With DFT (r2SCAN), we obtain for VNi4Pd3 (I4/mmm) a reflectivity (450 nm) of 70 %, a reflectivity (550 nm) of 72 %, a reflectivity (633 nm) of 72 % and a reflectivity (650 nm) of 72 %. With DFT (r2SCAN), we obtain for IrMgBiO$_6$ (P-31c) a V$_{zz}$(Bi) of 20.5 ×10²¹ V/m², a η of the EFG at Bi of 0.00, a modulus of the bismuth nuclear quadrupole coupling e²Qq/h of 209 MHz, a highest nuclear quadrupole resonance frequency of bismuth of 34.8 MHz, a V$_{zz}$(Mg) of 0.43 ×10²¹ V/m² and a η of the EFG at Mg of 0.00. With r²SCAN shifted to the HSE06 gap, we obtain for lanthanum indate (P6$_3$/mmc) a refractive index perpendicular to the c axis at 589 nm of 2.03 and an index of refraction along c at a wavelength of 589 nm of 2.00. With DFT (r2SCAN), we obtain for the 119Sn Mössbauer spectrum of Sc3NiSn2 (Pnma) an average isomer shift relative to CaSnO$_3$ or SnO$_2$ of 1.71 mm/s. With r²SCAN+rVV10, we obtain for C$_{13}$H$_{22}$O$_2$ (Cc) a hole mass 5° off the c-axis of 2.9 m0, a hole effective mass at 5 degrees from the direction perpendicular to the bc plane of 8.7 m0 and a hole mass along the b-axis of 16 m0. Calculations on SnZnTl2Br6 (R-3) with hybrid DFT (HSE06) yield a calculated min. direct gap of 2.86 eV, a calculated band gap including spin-orbit coupling of 2.31 eV and a calculated smallest same-k valence-to-conduction gap with SOC of 2.80 eV. Calculations on CdBi2 (Pnnm) with r²SCAN+rVV10 yield an interband contribution to ε$_2$ at 0.5 eV of 39, an interband contribution to ε$_2$ at 0.75 eV of 44, an interband contribution to ε$_2$ at 1 eV of 41, an interband contribution to ε$_2$ at 1.25 eV of 27, an interband contribution to ε$_2$ at 1.5 eV of 25 and an interband contribution to ε$_2$ at 2 eV of 21. Calculations on YbSb2O4Cl (P4/mmm) with hybrid DFT (HSE06) yield a calculated electronic band gap of 1.80 eV. With DFT (r2SCAN), we obtain for Fe$_2$NbTi (P4/mmm) a NN Nb–Fe separation of 2.64 Å and a NN Ti–Fe separation of 2.64 Å. With hybrid DFT (HSE06), we obtain for natisite-type TiNa$_2$GeO$_5$ a calculated min. direct gap of 5.51 eV and a calculated band gap including spin-orbit coupling of 5.33 eV. Calculations on CuLaC (C2/m) with DFT (r2SCAN) yield an interband contribution to ε$_2$ at 0.5 eV of 56, an interband contribution to ε$_2$ at 0.75 eV of 30, an interband contribution to ε$_2$ at 1 eV of 23, an interband contribution to ε$_2$ at 1.25 eV of 18, an interband contribution to ε$_2$ at 1.5 eV of 14 and an interband contribution to ε$_2$ at 2 eV of 9.1. Calculations on Sc$_3$TmNa$_4$Se$_8$ (R-3m) with DFT (r2SCAN) yield a m$_n$* parallel to the (001) plane of 0.70 m0 and an electron effective mass along the c axis of 1.2 m0. With r²SCAN+rVV10, we obtain for C$_9$H$_{10}$AgNO$_3$ (P2$_1$) a mean Bader atomic volume of silver of 23.1 Å^3, a mean Bader atomic volume of carbon of 9.1 Å^3, a mean Bader atomic volume of oxygen of 16.8 Å^3, a mean Bader atomic volume of nitrogen of 12.3 Å^3 and a mean Bader atomic volume of hydrogen of 5.2 Å^3. With DFT (r2SCAN), we obtain for Ni$_7$Fe$_2$ (P-31m) a per-atom electron population of the occupied Fe(3d) states of 6.7, an occupied Fe 3d band centre relative to E$_F$ of -3.27 eV, a per-atom electron population of the occupied Ni(3d) states of 8.8 and an occupied Ni 3d band centre relative to E$_F$ of -2.32 eV. With r²SCAN shifted to the HSE06 gap, we obtain for Tl$_3$Rb$_3$GeO$_8$ (R-3m) a long-wavelength refractive index of 2.01, an ion-clamped dielectric constant of 4.05, a refractive index at 589 nm of 2.11, an optical birefringence (λ → ∞) of 0.157, an optical birefringence at 589 nm of 0.182 and an absorption threshold for vertical transitions at α = 1 μm⁻¹ of 2.85 eV. With DFT (r2SCAN), we obtain for zinc germanate (R-3) an electron density-of-states effective mass of 0.31 m0, an effective density of states for electrons at room temperature of 4.2e+18 cm⁻³, a splitting between the lowest and second-lowest conduction bands of 2.70 eV, a hole mass of 5.5 m0, a hole density-of-states effective mass of 8.4 m0 and an effective density of states at the valence band edge at room temperature of 6.1e+20 cm⁻³. With DFT (r2SCAN), we obtain for ZnNi$_4$La (Cmmm) a worst-axis ρ$_{0λ}$ of 13.1 ×10⁻¹⁶ Ω m². With GW (G₀W₀@r²SCAN), we obtain for LiNH$_3$I (Cmc2$_1$) a calculated min. direct gap of 6.83 eV, a QP renormalization factor Z$_{VBM}$ of 0.82, a Z factor at the conduction band edge of 0.86, a calculated band gap including spin-orbit coupling of 6.54 eV and a calculated smallest same-k valence-to-conduction gap with SOC of 6.54 eV. Calculations on C$_9$H$_{15}$NO$_2$ (P1) with r²SCAN+rVV10 yield a pressure coefficient of the band gap dE_g/dP of -69.9 meV/GPa, a calculated slope of E$_g$ versus the natural logarithm of volume of 0.81 eV, a calculated direct band gap deformation potential ∂E$_g$,dir/∂ln V of 0.78 eV and a modulus of hydrostatic compression of 11.5 GPa. With DFT (r2SCAN), we obtain for SnPd$_2$Y$_2$ (P4/mbm) an absorption cross section per unit volume of a small sphere in water from 400 to 700 nm of 16 μm²/μm³ and an absorption cross section per unit volume of a small sphere in water from 700 to 1350 nm of 6.6 μm²/μm³. Calculations on NbV4Ir5 (P4/mmm) with DFT (r2SCAN) yield a Nb 4d partial density of states at the Fermi level per eV per Nb atom of 0.78, a V 3d partial density of states at the Fermi level per eV per V atom of 1.09 and an Ir 5d partial density of states at the Fermi level per eV per Ir atom of 0.36. With r²SCAN+U+rVV10, we obtain for Cu$_2$NaCs$_2$Cl$_6$ (C2/m) a formation enthalpy of -1.53 eV/atom. With DFT (r2SCAN), we obtain for Pd$_4$La$_3$Si$_2$ (C2/m) a worst-axis ρ$_{0λ}$ of 30.5 ×10⁻¹⁶ Ω m². Calculations on cesium molybdenyl iodate (Pna2$_1$) with hybrid DFT (HSE06) yield a calculated min. direct gap of 3.79 eV, a calculated band gap including spin-orbit coupling of 3.79 eV and a calculated smallest same-k valence-to-conduction gap with SOC of 3.79 eV. When it is measured, the band gap is 3.1 eV (approximate).